First-principles data

rev-vdW-DF2 gives Ru(10-10) with O at the transition state for inward diffusion (the most weakly bound atom of an adsorbed layer of 14.4 O atoms/nm² (10 per cell), with the others left on the surface, between its most stable site on the surface and that up to 2.15 Å deep) a height of O above the clean surface's top atoms of -0.41 Å, a distance from O to the nearest Ru of 1.98 Å, a distance from O to the nearest O of 2.37 Å, a distance from O to the nearest other O of the layer of 2.37 Å and a Bader charge of O of -0.96 e. r²SCAN+rVV10 predicts that the reaction WCl5 → WCl4* + Cl* (dissociative adsorption) on uncovered Cu(110) surface (1.08 nm² cell) has a Bader charge of the reacting W atom at the transition state of 1.50 e and a Bader charge of the reacting Cl atom at the transition state of -0.54 e. r²SCAN+rVV10//rev-vdW-DF2 gives the reaction Hf(CH3O)(MeCp)* → Hf(MeCp)* + CH3O* on Hf/N-terminated HfN(100) (remark: this method puts whole depositions too far uphill) a reaction energy (each species adsorbed separately) of 0.97 eV. transition-state theory on HSE06-D3(BJ)//r²SCAN+rVV10 gives the reaction Co(CO)3(NO) → Co(CO)2(NO)* + CO (neutral ligand's displacement) on hydroxylated HfO2 (monoclinic) (-111), 2.3 terminal + 2.3 bridging OH/nm^2 (1.31 nm² cell) (remark: not checked against measurements; a higher saddle may lie on the way; its electronic state is in doubt; the products lie above the transition state) a log10 of the rate of crossing the barrier in s⁻¹ (from the gas at 1 Torr, per free site, 100 °C) of 0.0, a log10 of the rate of crossing the barrier in s⁻¹ (from the gas at 1 Torr, per free site, 200 °C) of 0.1, a log10 of the rate of crossing the barrier in s⁻¹ (from the gas at 1 Torr, per free site, 300 °C) of 0.2 and a log10 of the rate of crossing the barrier in s⁻¹ (from the gas at 1 Torr, per free site, 400 °C) of 0.4. r²SCAN gives C trapped at a vacancy of Ni in NiSi (Pnma) (C next to 4 Si and 1 Ni) a shortest C-Si distance of 1.89 Å, a shortest C-Ni distance of 2.00 Å and a distance of C from the nearest ideal Ni site (a vacated one) of 0.91 Å. r²SCAN+rVV10 predicts that monoclinic-phase ZrO2 (P21/c) with 3.12% of anion sites occupied by Se (stress-free, Zr32O62Se2 cell) has a mean Born effective charge of Zr of 5.33 e, a mean Born effective charge of O of -2.69 e and a mean Born effective charge of Se of -1.83 e. r²SCAN predicts that an In atom (with a share of the trapped electrons; neighbours O at 2.16, 2.23, 2.25, 2.37 and 2.56 Å; nearest metal Zn at 2.91 Å; 3.02 Å from the defect) at interstitial H (charge -1; as a hydroxyl; nearest metals In at 2.4 Å, In at 2.5 Å, Zn at 2.6 Å, Zn at 2.8 Å and In at 3.0 Å) in non-crystalline In-Zn oxide of metal composition In:Zn = 1:3 (remark: not checked against measurements; a learned potential made the glass; it may ionize in a larger cell; metals trap two of the electrons, and in HSE06 such forms are almost never as stable as charge +1; without the cell's charged background, about 0.2 eV higher per unit of positive charge; with the core hole its sign may differ) has an initial-state In 1s binding-energy shift (relative to its element's mean in the defect-free film) of 0.24 eV and an initial-state In 1s binding-energy shift (relative to the same atom without the defect) of 0.14 eV. r²SCAN+rVV10 predicts that the etch reaction LaF3(s) + CF3COOH(g) → LaF2(CF3COO)(g) + HF(g) of solid LaF3 (P-3c1) has an overall reaction energy per atom removed of 4.31 eV. DFT-LDA predicts that an α-PbO2-type TiO2 supercell of 12 formula units with 4 Ti replaced by Zn and another 8 by Sb (lowest arrangement found, stress-free) (remark: the same calculation in r2SCAN+rVV10 missed its lab check; these methods wrongly put other TiO2 phases below rutile; the α-PbO2-type cell's phonons weren't tested) has an energy relative to the rutile phase of 155.6 meV per formula unit. r²SCAN predicts that an O atom (bonded to 1 In and 3 Ga; 2.97 Å from the defect) at an O vacancy holding one H (charge +1; as H on metal; the missing O was bonded to 1 In, 1 Ga and 2 Zn; nearest metals Zn at 1.9 Å, Zn at 2.0 Å, Ga at 2.1 Å, In at 2.4 Å and In at 3.3 Å) in non-crystalline In–Ga–Zn oxide with [In]:[Ga]:[Zn] = 2:3:1 (remark: not checked against measurements; a learned potential made the glass; without the cell's charged background, about 0.2 eV higher per unit of positive charge; with the core hole its sign may differ) has an initial-state O 1s binding-energy shift (relative to its element's mean in the defect-free film) of 0.64 eV and an initial-state O 1s binding-energy shift (relative to the same atom without the defect) of 0.13 eV. BEEF-vdW on rev-vdW-DF2 geometries gives an ordered monolayer of the phosphonic acid C12H27O3P (R-PO(OH)2 → RPO3H* + ½ H2, R = dodecyl) on unmodified rhodium (111) (remark: not checked against measurements; a small difference, which magnifies errors) a reaction energy per added molecule (on going from 4.02 to 4.60 per nm², negative if favourable) of -1.9 eV. GGA-PBEsol gives the band of the C-H stretch of CH3 bonded to N (one mode per cell) at the reacting site after the step Hf-O-H* + SiH(NMe2)3 → Hf-O-SiH(NMe2)2* + HNMe2 (earlier: HfCl4 binds at O-H and loses Cl as HCl, then H2O replaces the grafted group's Cl with OH, releasing HCl (three times)) on SiO2(101) (α-cristobalite, 4.9 single silanols/nm²) (1.6 nm² cell) (remark: the product may have lower forms) a mean length of the stretching bonds of 1.107 Å.